DFT results

Formula & Symmetry & Theory & Result & expt. \\
\hline
Li3AlVS4 & P21/m & r2SCAN+rVV10 & ρ$_{calc}$ 2.41 g/cm³; decomposition energy (negative if stable) 134 meV per atom; cohesive energy (E$_{coh}$) 4.19 eV/atom & - \\
CaBe8N6 & I-4 & DFT (r2SCAN) & ρ$_{calc}$ 2.80 g/cm³; cohesive energy (E$_{coh}$) 5.10 eV/atom & - \\
Rh$_2$InAs & P2$_1$/c & DFT (r2SCAN) & ρ$_{calc}$ 9.67 g/cm³; decomposition energy (negative if stable) -8 meV per atom; cohesive energy (E$_{coh}$) 4.58 eV/atom; electronic DOS g(E$_F$) 0.41 per eV per atom & - \\
HfCo$_3$ & Cmcm & DFT (r2SCAN) & ρ$_{calc}$ 11.38 g/cm³; decomposition energy (negative if stable) 151 meV per atom; cohesive energy (E$_{coh}$) 5.23 eV/atom; electronic DOS g(E$_F$) 0.66 per eV per atom & - \\
ReRh & Pmma & DFT (r2SCAN) & ρ$_{calc}$ 17.12 g/cm³; decomposition energy (negative if stable) -19 meV per atom; cohesive energy (E$_{coh}$) 6.61 eV/atom; electronic DOS g(E$_F$) 0.45 per eV per atom & - \\
Ru$_2$GaAlGe & I4$_1$/amd & DFT (r2SCAN) & ρ$_{calc}$ 8.96 g/cm³; decomposition energy (negative if stable) 28 meV per atom; cohesive energy (E$_{coh}$) 5.07 eV/atom; electronic DOS g(E$_F$) 0.10 per eV per atom & - \\
silver molybdate & Fddd & r2SCAN+rVV10 & ρ$_{calc}$ 6.00 g/cm³; decomposition energy (negative if stable) 26 meV per atom; cohesive energy (E$_{coh}$) 4.69 eV/atom & Ag2MoO4 (cubic, Fd-3m): density 6.18 g/cm³ (298 K) \\
Sr$_2$LaN$_2$ & R-3m & r2SCAN+rVV10 & ρ$_{calc}$ 4.59 g/cm³; decomposition energy (negative if stable) 12 meV per atom; cohesive energy (E$_{coh}$) 4.60 eV/atom; electronic DOS g(E$_F$) 0.17 per eV per atom & - \\